Simulation summary

PBE predicts that ScTaSe2Te2 (P3m1) (remark: doubtful: it includes the strain energy of another functional's geometry) has a formation energy from the elements of -0.77 eV per atom.
PBEsol gives Zr<sub>3</sub>GeO<sub>8</sub> (I-42m) a formation energy from the elements of -3.08 eV per atom.
LDA gives TiMo<sub>3</sub>Al<sub>2</sub>C<sub>2</sub> (P3m1) a formation energy from the elements of -0.40 eV per atom.
MACE-MPA-0 (machine-learned potential) predicts that HfZr3Se8 (P4/mmm) has a formation energy from the elements of -1.03 eV per atom.
PET-MAD-S 1.6 (machine-learned potential) predicts that ordered In<sub>0.25</sub>Ga<sub>0.75</sub>As<sub>0.5</sub>Sb<sub>0.5</sub> (R3m) has a formation energy from the elements of -0.30 eV per atom.
r²SCAN predicts that HfZrW2S8 (C2/m) has a formation energy from the elements of -1.12 eV per atom.
MACE-MPA-0 (machine-learned potential) gives MgZn<sub>5</sub>S<sub>6</sub> (R3) a formation energy from the elements of -0.91 eV per atom.
LDA gives SrSnO<sub>2</sub> (Cmc2<sub>1</sub>) a formation energy from the elements of -2.30 eV per atom.
SevenNet-l3i5 (machine-learned potential) predicts that TlAlSSe (R3m) has a formation energy from the elements of -0.75 eV per atom.
LDA gives ordered Ge<sub>0.5</sub>Sn<sub>1.5</sub>C<sub>3</sub> (R3m) a formation energy from the elements of 1.03 eV per atom.
WC gives ScInGa<sub>2</sub>O<sub>6</sub> (R3) a formation energy from the elements of -2.29 eV per atom.
optB88-vdW predicts that ordered Zr<sub>0.5</sub>Ti<sub>0.5</sub>C (Pmmn) has a formation energy from the elements of -0.79 eV per atom.
revPBE+D3(BJ) predicts that PbCdI4 (P3m1) has a formation energy from the elements of -0.93 eV per atom.
PBEsol gives LaPtSb (F-43m) a formation energy from the elements of -1.15 eV per atom.
RPBE predicts that Cd<sub>4</sub>Hg<sub>2</sub>S<sub>3</sub>Se<sub>3</sub> (P-3m1) (remark: doubtful: it includes the strain energy of another functional's geometry) has a formation energy from the elements of -0.34 eV per atom.
As measured, SiC (phase not stated) has a formation enthalpy of -65.3 kJ/mol, or -0.338 eV/atom (298 K, marked uncertain). PBEsol predicts that SiC (Cm) (remark: doubtful: it includes the strain energy of another functional's geometry) has a formation energy from the elements of 0.35 eV per atom.
SevenNet-l3i5 (machine-learned potential) gives Hf<sub>3</sub>NbO<sub>8</sub> (I-42m) a formation energy from the elements of -3.17 eV per atom.
PET-OMAD-S (machine-learned potential) predicts that Sn3As4 (P63/m) has a formation energy from the elements of 0.17 eV per atom.
Experiment gives RuSi (phase not stated) a formation enthalpy of -15.9 kcal/mol, or -0.345 eV/atom (298 K). AM05 predicts that ruthenium monosilicide (RuSi) (Fm-3m) has a formation energy from the elements of 0.00 eV per atom.
TPSS gives Ta<sub>3</sub>WC<sub>2</sub>N<sub>2</sub> (Cm) (remark: doubtful: it includes the strain energy of another functional's geometry) a formation energy from the elements of -0.71 eV per atom.
r²SCAN gives hexagonal molybdenum monophosphide a formation energy from the elements of -0.70 eV per atom.
PBEsol gives Mg<sub>5</sub>ZnS<sub>6</sub> (Cmmm) a formation energy from the elements of -1.33 eV per atom.
PET-OMat-S (machine-learned potential) predicts that Li<sub>3</sub>Ti<sub>2</sub>Ir<sub>3</sub>B (R3m) has a formation energy from the elements of -0.37 eV per atom.
PBE predicts that TaTiN2 (P-6) (remark: doubtful: it includes the strain energy of another functional's geometry) has a formation energy from the elements of -1.36 eV per atom.
PBE predicts that Au<sub>2</sub>AgSn<sub>2</sub> (I4<sub>1</sub>/amd) has a formation energy from the elements of 0.03 eV per atom.
PBEsol predicts that ordered Ba<sub>0.5</sub>Sr<sub>0.5</sub>TiO<sub>3</sub> (Fm-3m) has a formation energy from the elements of -3.24 eV per atom.
In experiments on PbTiO3 (distorted CaTiO3 type, P4mm), the formation enthalpy is -286.5 kcal/mol (298 K). PBEsol predicts that pre-perovskite PbTiO3 (I4/m) has a formation energy from the elements of -2.39 eV per atom.
WC predicts that Hf2N2O (P21/m) (remark: doubtful: it includes the strain energy of another functional's geometry) has a formation energy from the elements of -2.45 eV per atom.
LDA gives InScZnO<sub>4</sub> (R3m) a formation energy from the elements of -2.52 eV per atom.
Experimentally, GaP (F-43m) has a formation enthalpy of -102.5 kJ/mol (zincblende, 300 K). MS2 predicts that cubic gallium(III) phosphide has a formation energy from the elements of -0.41 eV per atom.
r²SCAN predicts that CsAuC2N2 (R-3) (remark: doubtful) has a formation energy from the elements of -0.18 eV per atom.
LDA gives P2WO8 (Pnnm) (remark: doubtful: it includes the strain energy of another functional's geometry) a formation energy from the elements of -2.36 eV per atom.